Calculated properties

| formula | case | functional | remark | isotropic ²⁹Si hyperfine coupling a [MHz] | axial ²⁹Si hyperfine coupling b (A∥ = a + 2b) [MHz] |
|---|---|---|---|---|---|
| Si | Os interstitial (Os_i), charge +1, spin 1/2, about D2d symmetry, nucleus: Si with 4 Si at 2.33 to 2.39 Å and 1 Os at 2.46 Å, 2.46 Å from the atom with the most spin, mean of 4 alike | r2SCAN on HSE06 geometries | sensitive to the k-mesh; the isotropic part lacks core polarization | -19.8 | -10.3 |